First-principles data

wurtzite Al0.75Sc0.25N with Ga on 8.33% of the cation sites ((0001) film at -2% biaxial strain, one quasi-random Al32Sc12Ga4N48 cell) was studied in GGA-PBEsol (remark: the same calculation in r2SCAN+rVV10 missed its lab check), where its electromechanical coupling kt² equals 8.0 %.